First-principles data

DFT (r2SCAN) predicts that Si (space group Fd3̄m, no. 227) (under (111)[112̄] shear, all other stress components relaxed) has a Si–Si distance for the most elongated Si–Si neighbor pair under 38.5% shear strain of 2.424 Å, a Si–Si distance for the most elongated Si–Si neighbor pair under 42% shear strain of 2.430 Å and a Si–Si distance for the most elongated Si–Si neighbor pair under 45.5% shear strain of 2.437 Å.